Relaxed structures from a DFT study of Ti on Ga's site at the As core of the 30° Shockley partial in GaAs (F-43m)

They can include metastable forms and reference structures, such as a clean host or a free molecule. Learned potentials proposed many of the starting structures, and made any amorphous part.

The defect in the dipole's cell (As288Ga287Ti, charge -2, net moment 1 μB), relaxed in r2SCAN:
576
Lattice="21.4436 -19.6645 0.9696 20.3312 19.6645 -0.8532 0 0 16.0337" pbc="T T T"
As 12.498 9.4 -0.363
Ga 28.732 10.232 -0.29
As 17.204 6.131 -0.191
As 24.159 6.122 -0.157
Ga 19.522 6.941 -0.157
Ga 26.464 6.94 -0.209
As 19.497 9.394 -0.166
As 26.435 9.389 -0.211
Ga 14.831 10.21 -0.236
Ga 21.814 10.21 -0.158
As 14.855 12.671 -0.207
As 21.817 12.664 -0.117
Ga 17.187 13.483 -0.132
Ga 24.131 13.486 -0.141
As 24.158 15.936 -0.057
As 17.244 15.938 -0.044
Ga 19.574 16.771 -0.013
Ga 12.994 -2.926 0.23
Ga 26.86 -2.862 0.229
Ga 10.744 -6.317 0.424
As 10.768 -3.918 0.4
As 31.643 -3.587 0.391
Ga 31.625 -6.07 0.492
As 8.401 -7.004 0.597
Ga 6.13 -2.88 0.749
Ga 33.999 -2.808 0.86
As 6.314 -0.454 1.147
As 41.186 -0.43 1.11
Ga 4.037 0.378 1.057
Ga 38.911 0.412 1.163
As 4.247 2.846 1.248
As 34.16 -0.365 1.279
Ga 6.62 3.603 1.357
As 6.662 6.087 1.42
Ga 34.491 3.749 1.504
As 34.531 6.19 1.53
Ga 8.996 6.913 1.565
Ga 11.331 10.248 1.615
As 9.662 -0.644 1.666
As 11.443 2.787 1.694
As 32.191 2.996 1.671
As 13.699 6.124 1.716
Ga 29.913 6.998 1.666
As 29.9 9.433 1.687
Ga 13.749 3.661 1.788
Ga 27.681 3.679 1.845
As 27.627 6.134 1.787
Ga 16.022 6.941 1.799
Ga 23.001 6.94 1.848
As 16.005 9.399 1.781
As 22.972 9.392 1.842
Ga 18.33 10.21 1.836
Ga 25.282 10.212 1.803
As 25.281 12.66 1.841
As 30.041 -0.409 1.949
As 18.446 2.856 1.896
As 25.385 2.854 1.904
Ga 20.753 3.671 1.909
As 20.69 6.124 1.855
As 18.34 12.665 1.875
Ga 20.66 13.484 1.895
As 16.328 -0.422 2.046
As 23.221 -0.424 2.038
Ga 11.837 0.351 1.993
Ga 18.607 0.405 2.032
Ga 25.52 0.4 2.002
As 20.698 15.937 1.982
Ga 23.012 16.774 1.966
As 18.729 -16.789 2.213
Ga 21.048 -15.963 2.191
Ga 21.106 -6.143 2.247
As 14.142 -3.719 2.241
As 21.047 -3.689 2.174
Ga 16.426 -2.875 2.173
Ga 23.358 -2.876 2.182
As 21.112 -13.506 2.257
Ga 16.504 -12.67 2.308
Ga 23.437 -12.694 2.278
As 16.508 -10.221 2.322
As 23.456 -10.235 2.293
Ga 18.817 -9.408 2.283
Ga 25.784 -9.428 2.347
As 18.795 -6.956 2.256
As 25.772 -6.968 2.307
Ga 14.174 -6.168 2.309
As 28.052 -3.683 2.279
Ga 9.607 -3.023 2.349
Ga 30.372 -2.823 2.317
Ga 11.895 -9.466 2.433
As 11.892 -7.039 2.431
Ga 28.096 -6.141 2.377
Ga 32.168 0.655 2.373
As 30.454 -10.27 2.486
As 32.794 -6.938 2.533
Ga 7.257 -6.175 2.627
As 7.274 -3.738 2.703
Ga 35.135 -6.152 2.755
As 35.187 -3.694 2.843
Ga 37.543 -2.892 2.941
As 2.775 -0.43 2.985
Ga 0.513 0.416 3.033
As 37.78 -0.439 3.155
Ga 35.501 0.365 3.249
Ti 7.876 0.232 3.253
As 7.856 2.78 3.4
As 35.616 2.854 3.459
Ga 10.215 3.597 3.644
As 10.186 6.08 3.596
Ga 33.384 6.997 3.557
As 12.503 9.409 3.646
Ga 31.087 3.851 3.687
As 31.055 6.265 3.676
Ga 12.507 6.935 3.695
Ga 28.745 10.231 3.714
As 14.947 2.853 3.831
As 28.844 2.862 3.838
As 17.201 6.127 3.819
Ga 26.47 6.952 3.797
As 19.495 9.392 3.842
As 26.441 9.4 3.796
Ga 14.833 10.221 3.773
Ga 21.811 10.209 3.85
As 14.849 12.684 3.804
As 21.921 2.852 3.926
Ga 17.261 3.672 3.88
Ga 24.222 3.671 3.903
As 24.165 6.125 3.851
Ga 19.519 6.938 3.852
As 21.814 12.661 3.887
Ga 17.182 13.488 3.883
Ga 24.128 13.483 3.859
As 24.148 15.931 3.935
Ga 15.136 0.403 4.017
Ga 22.058 0.399 4.033
Ga 28.913 0.381 3.974
As 17.231 15.943 3.979
Ga 19.56 16.775 4.005
As 12.865 -0.445 4.071
As 19.764 -0.418 4.051
As 26.629 -0.424 4.05
As 22.188 -16.789 4.188
Ga 17.58 -15.966 4.235
Ga 24.533 -15.973 4.216
As 17.58 -3.689 4.19
As 24.534 -3.698 4.212
Ga 12.97 -2.897 4.229
Ga 19.879 -2.87 4.167
Ga 26.85 -2.87 4.247
As 17.644 -13.507 4.297
As 24.594 -13.512 4.284
Ga 19.957 -12.688 4.269
As 19.971 -10.231 4.287
Ga 15.354 -9.408 4.337
Ga 22.289 -9.418 4.292
As 15.332 -6.961 4.315
As 22.271 -6.962 4.263
Ga 24.591 -6.152 4.293
Ga 17.634 -6.14 4.26
Ga 26.936 -12.72 4.367
As 13.053 -10.234 4.428
As 26.961 -10.248 4.365
As 29.301 -6.943 4.407
Ga 10.718 -6.198 4.42
As 10.702 -3.762 4.386
As 31.658 -3.587 4.396
Ga 29.292 -9.42 4.465
Ga 31.63 -6.072 4.499
As 8.408 -6.995 4.601
Ga 6.11 -2.864 4.752
Ga 34.038 -2.847 4.854
Ga 32.252 0.651 4.857
As 6.132 -0.417 4.976
Ga 3.904 0.409 5.007
As 41.143 -0.425 5.15
Ga 38.86 0.409 5.212
As 4.245 2.861 5.243
As 34.372 -0.433 5.278
Ga 6.631 3.634 5.37
As 6.657 6.11 5.412
Ga 34.513 3.753 5.483
As 34.54 6.193 5.538
As 9.316 -0.51 5.605
As 32.229 2.976 5.635
Ga 8.999 6.91 5.571
Ga 11.331 10.249 5.624
As 11.426 2.8 5.707
As 13.693 6.122 5.726
Ga 29.91 7.015 5.707
As 29.898 9.45 5.71
Ga 13.737 3.658 5.803
Ga 27.674 3.687 5.824
As 27.624 6.143 5.795
Ga 16.017 6.939 5.807
As 16.005 9.397 5.787
As 22.971 9.391 5.849
Ga 18.33 10.208 5.844
Ga 25.281 10.213 5.811
As 25.274 12.661 5.845
As 30.241 -0.353 5.943
As 18.44 2.856 5.906
As 25.379 2.855 5.914
Ga 20.749 3.669 5.919
As 20.689 6.123 5.864
Ga 23 6.939 5.854
As 18.345 12.663 5.881
Ga 20.665 13.485 5.902
As 16.29 -0.417 6.043
Ga 11.56 0.341 5.996
Ga 18.581 0.404 6.033
Ga 25.484 0.401 6.04
As 20.709 15.937 5.986
Ga 23.025 16.777 5.968
As 23.196 -0.426 6.064
As 18.716 -16.791 6.226
Ga 21.037 -15.963 6.201
As 14.114 -3.696 6.248
As 21.042 -3.69 6.189
Ga 16.403 -2.869 6.18
Ga 23.352 -2.877 6.195
As 21.109 -13.506 6.267
Ga 16.51 -12.665 6.315
Ga 23.435 -12.69 6.286
As 16.51 -10.217 6.334
As 23.458 -10.231 6.3
Ga 18.818 -9.406 6.294
As 18.792 -6.954 6.27
As 25.782 -6.96 6.313
Ga 14.161 -6.144 6.317
Ga 21.103 -6.143 6.259
As 28.077 -3.665 6.283
Ga 9.499 -2.852 6.348
Ga 30.402 -2.787 6.315
Ga 11.882 -9.422 6.437
Ga 25.788 -9.422 6.352
As 11.867 -6.983 6.421
Ga 28.109 -6.128 6.383
As 30.456 -10.271 6.494
As 32.791 -6.937 6.544
Ga 7.246 -6.17 6.622
As 7.241 -3.734 6.699
Ga 35.131 -6.15 6.776
As 35.173 -3.691 6.88
Ga 37.525 -2.88 6.964
As 2.785 -0.426 7
Ga 7.479 0.314 7.013
Ga 0.529 0.417 7.049
As 37.699 -0.42 7.214
Ga 35.408 0.442 7.337
As 7.797 2.779 7.378
As 35.601 2.9 7.479
Ga 10.165 3.568 7.644
As 10.169 6.062 7.609
Ga 33.378 6.999 7.56
Ga 31.089 3.733 7.672
As 31.076 6.184 7.673
Ga 12.493 6.926 7.704
As 12.499 9.403 7.655
Ga 28.734 10.257 7.721
As 14.936 2.852 7.84
As 28.817 2.886 7.835
As 17.197 6.127 7.827
Ga 26.465 6.95 7.807
As 26.438 9.401 7.804
Ga 14.832 10.212 7.781
As 14.857 12.674 7.811
Ga 29.001 0.441 7.907
As 21.918 2.85 7.936
Ga 17.249 3.67 7.889
Ga 24.221 3.673 7.913
As 24.16 6.126 7.861
Ga 19.516 6.938 7.861
As 19.495 9.393 7.851
Ga 21.812 10.211 7.858
As 21.817 12.664 7.896
Ga 17.189 13.484 7.888
Ga 24.13 13.491 7.867
As 24.16 15.941 7.946
As 12.778 -0.422 8.048
As 26.702 -0.413 8.025
Ga 15.067 0.396 8.004
As 17.247 15.939 7.977
Ga 19.578 16.772 8.011
As 19.727 -0.419 8.062
Ga 22.026 0.397 8.05
As 22.19 -16.787 8.191
Ga 17.582 -15.961 8.25
Ga 24.531 -15.964 8.212
As 17.559 -3.685 8.199
As 24.545 -3.692 8.217
Ga 12.919 -2.868 8.231
Ga 19.862 -2.871 8.176
Ga 26.863 -2.862 8.247
As 17.646 -13.503 8.307
As 24.595 -13.506 8.291
Ga 19.959 -12.687 8.279
As 19.977 -10.23 8.295
Ga 15.344 -9.404 8.344
Ga 22.294 -9.416 8.3
As 15.315 -6.954 8.323
As 22.278 -6.96 8.27
Ga 17.62 -6.137 8.269
Ga 24.599 -6.148 8.299
Ga 26.936 -12.711 8.37
As 13.036 -10.218 8.431
As 26.96 -10.242 8.371
As 29.299 -6.942 8.417
Ga 10.695 -6.138 8.414
As 10.641 -3.702 8.371
As 31.645 -3.587 8.409
Ga 29.292 -9.419 8.471
Ga 31.626 -6.07 8.51
As 8.397 -6.973 8.603
Ga 6.132 -2.871 8.754
Ga 34.001 -2.809 8.88
As 6.232 -0.422 9.002
Ga 3.973 0.41 8.998
As 41.184 -0.43 9.162
Ga 38.91 0.41 9.202
As 4.234 2.868 9.245
As 34.165 -0.367 9.303
Ga 6.607 3.646 9.343
As 6.652 6.118 9.416
Ga 34.494 3.747 9.52
As 34.534 6.189 9.544
Ga 8.994 6.915 9.576
Ga 11.332 10.249 9.632
As 11.416 2.789 9.711
As 32.193 2.996 9.688
As 13.69 6.122 9.735
Ga 29.914 7.011 9.681
As 29.895 9.45 9.699
As 9.406 -0.544 9.782
Ga 13.721 3.658 9.807
As 27.628 6.141 9.802
Ga 16.015 6.939 9.816
As 16.005 9.398 9.798
Ga 25.278 10.212 9.818
As 18.43 2.853 9.913
As 25.387 2.856 9.92
Ga 20.742 3.665 9.927
Ga 27.683 3.684 9.861
As 20.684 6.119 9.873
Ga 22.995 6.937 9.865
As 22.968 9.389 9.858
Ga 18.33 10.211 9.853
As 18.346 12.668 9.892
As 25.272 12.659 9.854
Ga 20.669 13.489 9.912
As 23.224 -0.425 10.05
As 30.044 -0.41 9.965
Ga 18.534 0.4 10.042
Ga 25.522 0.402 10.016
As 20.719 15.943 10.001
Ga 23.042 16.778 9.982
As 16.226 -0.414 10.053
Ga 11.594 0.338 10.075
As 18.729 -16.79 10.232
Ga 21.047 -15.963 10.208
As 14.079 -3.683 10.25
As 21.047 -3.691 10.188
Ga 16.375 -2.864 10.188
Ga 23.358 -2.877 10.197
As 21.114 -13.507 10.276
Ga 16.507 -12.67 10.324
Ga 23.437 -12.692 10.296
As 16.51 -10.22 10.335
As 23.458 -10.234 10.311
Ga 18.819 -9.409 10.299
As 18.795 -6.956 10.27
As 25.774 -6.966 10.323
Ga 14.143 -6.132 10.324
Ga 21.106 -6.144 10.263
As 28.055 -3.684 10.295
Ga 30.373 -2.823 10.333
Ga 11.869 -9.391 10.44
Ga 25.785 -9.425 10.361
As 11.837 -6.941 10.429
Ga 28.098 -6.141 10.393
Ga 9.521 -2.848 10.424
Ga 32.17 0.655 10.391
As 30.456 -10.267 10.503
As 32.796 -6.937 10.551
Ga 7.243 -6.176 10.635
As 7.258 -3.747 10.707
Ga 35.137 -6.152 10.774
As 35.191 -3.693 10.863
Ga 37.548 -2.893 10.962
As 2.854 -0.423 11.014
Ga 7.567 0.371 11.018
Ga 0.568 0.411 11.07
As 37.783 -0.44 11.189
Ga 35.504 0.364 11.275
As 7.785 2.824 11.367
As 35.62 2.854 11.476
Ga 10.159 3.579 11.633
As 10.169 6.069 11.618
Ga 33.381 7.006 11.557
Ga 31.087 3.853 11.7
As 31.054 6.268 11.688
Ga 12.494 6.926 11.713
As 12.5 9.404 11.665
Ga 28.742 10.233 11.73
As 14.928 2.845 11.847
As 17.194 6.122 11.836
Ga 26.469 6.953 11.812
As 26.438 9.401 11.811
Ga 14.83 10.218 11.791
As 14.852 12.682 11.822
As 21.92 2.85 11.939
As 28.845 2.863 11.852
Ga 17.247 3.665 11.899
Ga 24.221 3.67 11.918
As 24.164 6.124 11.866
Ga 19.514 6.935 11.87
As 19.495 9.391 11.859
Ga 21.812 10.21 11.867
As 21.822 12.665 11.905
Ga 17.186 13.488 11.9
Ga 24.137 13.488 11.878
As 19.755 -0.42 12.037
Ga 22.051 0.397 12.035
Ga 28.914 0.381 11.988
As 17.242 15.944 11.997
As 24.177 15.941 11.961
Ga 19.577 16.775 12.023
As 12.752 -0.441 12.137
As 26.631 -0.425 12.063
Ga 15.055 0.394 12.061
As 22.194 -16.789 12.204
Ga 24.532 -15.969 12.224
As 17.568 -3.689 12.188
As 24.536 -3.701 12.227
Ga 19.87 -2.872 12.174
Ga 17.584 -15.967 12.254
As 17.648 -13.508 12.313
As 24.597 -13.51 12.302
Ga 19.961 -12.69 12.287
As 19.975 -10.233 12.303
Ga 15.35 -9.404 12.343
Ga 22.292 -9.42 12.31
As 15.323 -6.958 12.312
As 22.273 -6.964 12.279
Ga 24.594 -6.156 12.311
Ga 17.627 -6.14 12.267
Ga 12.93 -2.885 12.271
Ga 26.851 -2.87 12.263
Ga 26.935 -12.707 12.377
As 13.045 -10.22 12.413
As 26.96 -10.24 12.381
As 29.302 -6.941 12.425
As 10.636 -3.685 12.446
As 31.658 -3.586 12.413
Ga 29.293 -9.418 12.481
Ga 10.683 -6.139 12.461
Ga 31.631 -6.071 12.516
As 8.393 -6.992 12.616
Ga 6.165 -2.902 12.759
Ga 34.037 -2.847 12.871
Ga 32.248 0.653 12.874
As 6.349 -0.445 12.99
Ga 4.06 0.404 13.021
As 41.181 -0.426 13.177
Ga 38.888 0.41 13.236
As 34.365 -0.432 13.297
As 4.253 2.866 13.255
Ga 6.611 3.663 13.354
As 6.654 6.127 13.426
Ga 34.512 3.756 13.493
As 34.538 6.196 13.54
As 32.228 2.978 13.65
Ga 8.997 6.917 13.588
Ga 11.331 10.25 13.641
As 11.389 2.78 13.724
As 13.682 6.108 13.745
Ga 29.908 7.01 13.721
As 29.896 9.443 13.724
Ga 13.722 3.639 13.818
Ga 27.673 3.685 13.839
As 27.622 6.139 13.81
Ga 16.011 6.931 13.824
As 16.002 9.392 13.804
Ga 25.277 10.203 13.83
As 18.445 2.854 13.917
As 25.379 2.854 13.928
Ga 20.752 3.669 13.933
As 20.688 6.121 13.879
Ga 22.999 6.936 13.87
As 22.967 9.387 13.866
Ga 18.329 10.206 13.86
As 25.267 12.649 13.87
As 18.349 12.663 13.898
Ga 20.671 13.487 13.92
As 16.327 -0.426 14.027
As 30.238 -0.352 13.96
Ga 18.608 0.403 14.028
Ga 25.483 0.399 14.05
As 20.724 15.942 14.005
Ga 23.047 16.779 13.99
As 23.195 -0.428 14.068
As 18.725 -16.79 14.245
Ga 21.049 -15.967 14.221
As 14.129 -3.719 14.248
As 21.042 -3.691 14.195
Ga 16.415 -2.878 14.189
Ga 23.352 -2.878 14.206
Ga 11.635 0.358 14.191
As 21.114 -13.509 14.287
Ga 16.51 -12.666 14.326
Ga 23.44 -12.695 14.308
As 16.509 -10.218 14.341
As 23.46 -10.235 14.321
Ga 18.818 -9.407 14.306
As 18.792 -6.956 14.277
As 25.782 -6.964 14.334
Ga 14.168 -6.166 14.327
Ga 21.103 -6.144 14.271
As 28.076 -3.665 14.3
Ga 30.4 -2.786 14.332
Ga 11.886 -9.449 14.433
Ga 25.79 -9.428 14.376
As 11.876 -7.017 14.408
Ga 28.108 -6.129 14.4
As 30.456 -10.267 14.513
As 32.792 -6.936 14.561
Ga 9.542 -3.027 14.56
Ga 7.24 -6.205 14.651
As 7.235 -3.774 14.743
Ga 35.131 -6.15 14.792
As 35.174 -3.691 14.895
Ga 37.525 -2.88 14.977
As 2.902 -0.425 15.02
Ga 0.61 0.408 15.062
Ga 7.349 0.363 15.119
As 9.559 -0.648 15.172
As 37.695 -0.419 15.22
Ga 35.405 0.447 15.349
As 7.774 2.807 15.373
As 35.599 2.906 15.493
As 10.164 6.061 15.629
Ga 33.381 6.983 15.569
Ga 10.164 3.569 15.668
Ga 31.086 3.729 15.688
As 31.074 6.179 15.688
Ga 12.492 6.922 15.722
Ga 28.996 0.439 15.924
As 14.958 2.849 15.852
As 28.814 2.883 15.851
Ga 17.267 3.677 15.902
Ga 24.223 3.671 15.928
As 26.696 -0.413 16.041
Ga 15.238 0.406 16.031
As 21.922 2.849 15.951
As 13.003 -0.466 16.072
As 19.75 -0.42 16.065
Ga 22.042 0.396 16.06
As 22.205 -16.792 16.214
Ga 24.545 -15.981 16.241
As 17.577 -3.694 16.205
As 24.542 -3.692 16.232
Ga 19.876 -2.872 16.187
Ga 17.583 -15.959 16.266
As 17.643 -13.501 16.322
As 24.602 -13.519 16.313
Ga 19.958 -12.686 16.295
As 19.974 -10.229 16.31
Ga 22.292 -9.416 16.317
As 15.328 -6.971 16.33
As 22.275 -6.959 16.286
Ga 17.63 -6.145 16.28
Ga 24.596 -6.149 16.316
Ga 26.942 -12.727 16.401
As 26.962 -10.254 16.397
As 13.043 -10.24 16.433
Ga 15.348 -9.419 16.356
As 29.297 -6.943 16.435
Ga 29.29 -9.42 16.49
